With PET-OMAD-S+D3(BJ) (machine-learned potential), we obtain for InGa₃Al₂Sb₆ [Pmm2] a bulk modulus of 52 GPa.
Calculations on TaW2NbP4 [P-6m2] with PBEsol yield a bulk modulus of 232 GPa.
With HSE06, we obtain for Mo₂Ag₂Cu [I4mm] a bulk modulus of 173 GPa.
Calculations on CaLiScIn [F4̄3m] with SOGGA yield a bulk modulus of 43 GPa.
With PET-MAD-S 1.6 (machine-learned potential), we obtain for SrLaPd₂ [P4/mmm] a bulk modulus of 52 GPa.
With MACE-MPA-0 (machine-learned potential), we obtain for SrW₂Si₂C [P4/mmm] a bulk modulus of 148 GPa.
Calculations on Zn6SeTe5 [P3m1] with Stillinger-Weber (force field) yield a bulk modulus of 59 GPa.
With MACE-MPA-0 (machine-learned potential), we obtain for ordered Sc₀.₄In₀.₆N [Imm2] a bulk modulus of 115 GPa.
Calculations on Hf₂GaBi₃ [P4̄m2] with HSE06 yield a bulk modulus of 86 GPa.
With PBEsol, we obtain for Pd₅GaSe [P4/mmm] a bulk modulus of 163 GPa.
With PBEsol, we obtain for ScPt2Ga [P63/mmc] a bulk modulus of 168 GPa.
Calculations on ZrWS₄ [P6̄m2] with rVV10 yield a bulk modulus of 51 GPa.
With PBEsol, we obtain for Ga7P5Sb2 [R3m] a bulk modulus of 71 GPa.
Calculations on Ir₂AgAuSn₈ [I4/mmm] with HISS yield a bulk modulus of 93 GPa.
With PET-OMat-S (machine-learned potential), we obtain for CsRbNiO2 [Cmcm] a bulk modulus of 23 GPa.
Calculations on BaSrCdB₂O₆ [Cm] with HISS yield a bulk modulus of 96 GPa.
Calculations on SrEuIr4Ge4 [Cmmm] with PBEsol yield a bulk modulus of 124 GPa.
With PBEsol, we obtain for Ca₂Cu₃Sb [R3̄m] a bulk modulus of 70 GPa.
Calculations on Hf₂InN [R3m] with PBEsol yield a bulk modulus of 155 GPa.
With PET-OMAD-S (machine-learned potential), we obtain for In5AlSb6 [Pmm2] a bulk modulus of 42 GPa.
Calculations on Ta2W3Mo2 [R-3m] with EAM (force field) yield a bulk modulus of 257 GPa.
Calculations on TiAuAl [P6₃/mmc] with PBEsol yield a bulk modulus of 145 GPa.
Calculations on ordered Sn₀.₃₇₅Ge₀.₃₇₅Si₀.₂₅ [P3m1] with MACE-MPA-0 (machine-learned potential) yield a bulk modulus of 58 GPa.
With PBEsol, we obtain for Lu₄SnC₂Bi [P6̄m2] a bulk modulus of 92 GPa.